As measured, O2Ti (phase not stated) has a band gap of 3.03 eV (0 K, direct). When O2Ti [Fd-3m, cubic] is calculated with DD-RSH-CAM, the theoretical band gap E_g is 8.01 eV.
When CaMgMn2O4 [Pc, monoclinic] is calculated with r2SCAN (remark: without LO-TO splitting), the maximum zone-center phonon frequency (no LO-TO splitting) is 547 cm-1.
When Rh2Si (PbCl2 type, Pnma) is measured, the density is 9.899 g/cm³ (X-ray density). When Rh2Si [Fm-3m, cubic] is calculated with r2SCAN, the theoretical density is 8.98 g/cc, the signed distance to the hull of all other phases (positive above) is -30 meV/atom, the cohesive energy per atom is 5.91 eV atom⁻¹ and the DOS(E_F) is 0.59 per eV per atom.
When LaPo [Fm-3m] is calculated with r2SCAN, the spectral bandwidth of optical hyperbolicity is 0.00 eV, the CIELAB chroma C*_ab is 18, the L* is 46, the red–green coordinate a* is 18, the b* value is -4 and the plasma energy (minimum over polarisation directions) is 4.64 eV.
When ordered Mg0.5Hg0.5As2 [F222, orthorhombic] is calculated with r2SCAN, the theoretical band gap E_g is 0.60 eV.
As measured, MnO6V2 (C2/m) has a formation enthalpy of -477.9 kcal/mol (powder, 298.15 K, from the elements, solution calorimetry). We ran r2SCAN+U on MnO6V2 [Pbcn, orthorhombic] and found that its formation energy is -2.32 eV atom⁻¹.
We ran r2SCAN on the CuFS (1 -1 0) surface [P-1, triclinic] and found that its γ_surf is 0.29 J m-2.
When Al8Bi2KSb7Sn [R3m, rhombohedral] is calculated with HSE06, the theoretical smallest direct band-gap energy E_g,dir is 0.60 eV.
When karrooite (MgO5Ti2) [Cmcm, orthorhombic] (temperature: 300, carriers: holes, doping: 19) is calculated with AMSET in r2SCAN, the AMSET-calculated hole mobility μ_h at room temperature is 21 cm²/Vs, the p-type Seebeck coefficient S (10¹⁹ cm⁻³, 300 K, AMSET) is 470 uV/K and the peak thermoelectric power factor (PF) for holes calculated with AMSET at room temperature is 60.7 μW/(cm K²).
When the (301) surface of (SF3)(BF4) [I-42m] is calculated with r2SCAN+rVV10, the γ_surf is 0.07 J m-2.
When the CdGa3P5Sn (2 -1 0) surface [P1, triclinic] is calculated with r2SCAN+rVV10, the γ_surf is 0.95 J m-2.
When CaDy3CrMn3B16 [Pm] is calculated with r2SCAN, the K_0 is 187 GPa.
When Bi2O5Te [Cmc21, orthorhombic] is calculated with HSE06 with spin-orbit coupling, the HSE06 spin splitting at the conduction band minimum is 528 meV, the valence-band-edge valley splitting calculated with HSE06 is 0.000 meV and the E_g^dir − E_g (HSE06+SOC) is 0.08 eV.
When NiSbTi [P63mc, hexagonal] is calculated with r2SCAN+rVV10, the magnetization M is 0.00 μ_B/atom.
When Hf4Se8Zn [F-43m, cubic] is calculated with r2SCAN, the magnetization M is 0.00 μ_B/atom.
When ordered Hf0.75Ti0.25PtSn [P-43m, cubic] is calculated with r2SCAN, the modulus of rigidity (G) is 71 GPa and the tensile modulus is 183 GPa.
When Cu2MgO4Ti [C2/m, monoclinic] is calculated with r2SCAN+U, the theoretical density is 4.80 g/cc and the signed distance to the hull of all other phases (positive above) is 16 meV/atom.
We ran r2SCAN+rVV10 on BeTe [P63mc, hexagonal] (temperature: 300) and found that its lattice contribution to the thermal conductivity at room temperature, maximized over direction (Boltzmann equation, r2SCAN functional) is 62.96 W/(m K), its mean κ_lat at room temperature with no phonon–isotope scattering (r2SCAN phonon BTE) is 110.54 W/(m K), its r2SCAN BTE 4ph share of heat-carrying phonon scattering at room temperature is 10.3 %, its mean free path above which phonons carry half of the heat at room temperature (Boltzmann transport, r²SCAN) is 147.0 nm, its κ_L along a at room temperature (BTE, r2SCAN) is 62.96 W/(m K) and its b-axis lattice thermal conductivity at room temperature from the Boltzmann transport equation with r2SCAN is 62.96 W/(m K).
When La2Be3B6O15 [Cc] is calculated with r2SCAN+rVV10, the K_0 is 168 GPa.
We ran r2SCAN on O12SbSc6 [R-3, rhombohedral] (remark: the magnetic order is undecided) and found that its magnetization M is 0.05 μ_B/atom.
When H2O [C2221, orthorhombic] is calculated with HSE06+D3, the magnetization M is 0.00 μ_B/atom.
When Ba2Y3Te4F2 [P-3m1] is calculated with r2SCAN+rVV10, the magnetization M is 0.00 μ_B/atom.
Experiment gives CrO4Sr (monoclinic, P21/c) a formation enthalpy of -1435 kJ/mol. When scheelite-type CrO4Sr is calculated with r2SCAN, the formation energy is -2.54 eV atom⁻¹.
When BeC8Li2Si4 [Imm2, orthorhombic] is calculated with r2SCAN, the theoretical density is 1.72 g/cc, the signed distance to the hull of all other phases (positive above) is 739 meV/atom and the cohesive energy per atom is 5.24 eV atom⁻¹.